Relaxed structures from a DFT study of N on C's site next to a vacancy of C in C (Fd-3m)

They can include metastable forms and reference structures, such as a clean host or a free molecule. Learned potentials proposed many of the starting structures, and made any amorphous part.

A periodic cell (C214N, charge -2, net moment 1 μB), relaxed in HSE06:
215
Lattice="0 0 10.6793 0 -10.6793 0 10.6793 0 0" pbc="T T T"
C 4.006 -10.235 0.443
C 7.582 -10.248 0.43
C 5.787 -8.455 0.442
C 9.355 -8.477 0.423
C 2.236 -8.446 0.436
C 0.444 -6.677 0.442
C 4.007 -6.673 0.442
C 7.566 -6.677 0.441
C 2.223 -4.894 0.444
C 5.78 -4.901 0.442
C 9.345 -4.892 0.444
C 0.438 -3.1 0.443
C 4.006 -3.116 0.445
C 7.549 -3.128 0.439
C 2.226 -1.335 0.444
C 5.786 -1.336 0.445
C 0.526 -10.2 0.473
C 9.273 -1.404 0.512
C 10.251 -9.376 1.303
C 3.117 -9.345 1.332
C 6.685 -9.35 1.323
C 1.336 -7.567 1.33
C 4.896 -7.566 1.333
C 8.459 -7.579 1.321
C 3.113 -5.785 1.333
C 6.675 -5.788 1.333
C 10.234 -5.786 1.331
C 1.329 -3.999 1.33
C 4.894 -4.007 1.335
C 8.453 -4.006 1.335
C 3.115 -2.223 1.332
C 6.672 -2.227 1.336
C 10.206 -2.216 1.324
C 8.464 -0.478 1.321
C 1.335 -0.438 1.321
C 4.896 -0.446 1.333
C 2.234 -10.242 2.229
C 5.788 -10.237 2.221
C 9.349 -10.249 2.204
C 0.441 -8.458 2.219
C 4.006 -8.456 2.222
C 7.569 -8.461 2.216
C 2.223 -6.676 2.222
C 5.786 -6.677 2.222
C 9.346 -6.681 2.218
C 0.443 -4.895 2.224
C 4.003 -4.895 2.224
C 7.565 -4.897 2.223
C 2.222 -3.113 2.222
C 5.783 -3.116 2.225
C 9.35 -3.127 2.236
C 0.438 -1.334 2.209
C 4.006 -1.336 2.225
C 7.55 -1.33 2.236
C 8.461 -9.353 3.102
C 1.335 -9.348 3.109
C 4.896 -9.345 3.111
C 3.114 -7.566 3.112
C 6.677 -7.568 3.109
C 10.236 -7.567 3.111
C 1.334 -5.785 3.112
C 4.894 -5.785 3.113
C 8.454 -5.789 3.112
C 3.112 -4.004 3.113
C 6.675 -4.005 3.114
C 10.229 -4.013 3.122
C 1.329 -2.221 3.107
C 4.894 -2.226 3.116
C 8.453 -2.226 3.115
C 6.666 -0.45 3.122
C 3.12 -0.444 3.118
C 10.235 -0.448 3.103
C 0.444 -10.236 3.999
C 4.007 -10.236 4.006
C 7.565 -10.236 4
C 2.223 -8.456 4.002
C 5.785 -8.456 4
C 9.345 -8.458 3.998
C 0.443 -6.675 4.003
C 4.004 -6.675 4.002
C 7.565 -6.676 4.001
C 2.223 -4.894 4.003
C 5.785 -4.894 4.003
C 9.346 -4.9 4.009
C 0.443 -3.115 4.004
C 4.003 -3.114 4.004
C 7.565 -3.114 4.006
C 2.223 -1.335 4.003
C 5.78 -1.333 4.01
C 9.345 -1.335 4.001
C 3.112 -9.344 4.894
C 6.675 -9.344 4.89
C 10.234 -9.346 4.89
C 1.334 -7.566 4.893
C 4.894 -7.564 4.892
C 8.454 -7.565 4.889
C 3.113 -5.784 4.893
C 6.675 -5.784 4.893
C 10.233 -5.786 4.895
C 1.334 -4.003 4.894
C 4.894 -4.004 4.894
C 8.454 -4.002 4.898
C 3.113 -2.224 4.894
C 6.675 -2.224 4.897
C 10.234 -2.222 4.895
C 1.333 -0.445 4.893
C 4.893 -0.445 4.895
C 8.456 -0.445 4.892
C 2.221 -10.235 5.786
C 5.782 -10.234 5.78
C 9.344 -10.233 5.783
C 0.443 -8.455 5.783
C 4.002 -8.454 5.783
C 7.563 -8.452 5.778
C 2.223 -6.674 5.784
C 5.784 -6.673 5.782
C 9.344 -6.672 5.781
C 0.443 -4.894 5.784
C 4.004 -4.893 5.784
C 7.565 -4.891 5.785
C 2.223 -3.113 5.785
C 5.786 -3.113 5.786
C 9.346 -3.109 5.79
C 0.444 -1.333 5.786
C 4.006 -1.333 5.782
C 7.566 -1.332 5.786
C 1.325 -9.346 6.683
C 4.893 -9.343 6.671
C 8.451 -9.34 6.666
C 3.111 -7.565 6.674
C 6.674 -7.562 6.671
C 10.231 -7.559 6.668
C 1.334 -5.784 6.675
C 4.894 -5.783 6.674
C 8.454 -5.78 6.674
C 3.114 -4.003 6.675
C 6.677 -4 6.677
C 10.236 -4.001 6.676
C 1.336 -2.221 6.676
C 4.896 -2.223 6.675
C 8.459 -2.212 6.688
C 3.12 -0.446 6.669
C 6.67 -0.441 6.669
C 10.235 -0.442 6.68
C 9.342 -8.441 7.55
C 0.432 -10.242 7.581
C 4.006 -10.233 7.562
C 7.552 -10.231 7.552
C 2.221 -8.457 7.566
C 5.781 -8.451 7.56
C 0.443 -6.674 7.564
C 4.002 -6.673 7.563
C 7.563 -6.669 7.561
C 2.223 -4.892 7.565
C 5.785 -4.891 7.565
C 9.344 -4.889 7.567
C 0.441 -3.11 7.567
C 4.006 -3.113 7.565
C 7.569 -3.107 7.57
C 2.235 -1.327 7.556
C 5.787 -1.333 7.565
C 9.355 -1.314 7.587
C 6.668 -9.339 8.449
C 8.451 -7.557 8.449
C 3.114 -9.346 8.455
C 10.192 -9.348 8.457
C 1.325 -7.574 8.455
C 4.893 -7.562 8.452
C 3.112 -5.785 8.453
C 6.675 -5.781 8.453
C 10.234 -5.781 8.455
C 1.335 -4 8.457
C 4.896 -4.002 8.454
C 8.461 -3.993 8.462
C 3.117 -2.223 8.454
C 6.685 -2.214 8.459
C 10.25 -2.194 8.485
C 1.336 -0.455 8.466
C 4.895 -0.444 8.453
C 8.458 -0.401 8.462
C 2.226 -10.234 9.343
C 5.785 -10.233 9.342
N 9.255 -10.143 9.252
C 4.006 -8.452 9.342
C 7.552 -8.443 9.34
C 2.221 -6.677 9.344
C 5.782 -6.671 9.343
C 9.344 -6.674 9.342
C 0.444 -4.89 9.345
C 4.006 -4.897 9.345
C 7.565 -4.891 9.345
C 5.788 -3.112 9.346
C 0.525 -1.365 9.31
C 4.006 -1.334 9.344
C 0.433 -8.472 9.351
C 2.234 -3.12 9.351
C 9.348 -3.095 9.357
C 7.582 -1.321 9.357
C 1.337 -9.356 10.244
C 8.459 -9.352 10.19
C 4.895 -9.344 10.232
C 3.12 -7.559 10.234
C 6.67 -7.56 10.23
C 10.235 -7.571 10.231
C 1.333 -5.784 10.233
C 4.893 -5.786 10.234
C 8.456 -5.783 10.233
C 3.12 -4.009 10.233
C 6.666 -4.013 10.239
C 10.235 -3.994 10.236
C 1.335 -2.212 10.227
C 4.896 -2.224 10.234
C 3.114 -0.445 10.233
C 6.68 -0.445 10.233
C 8.463 -2.213 10.266
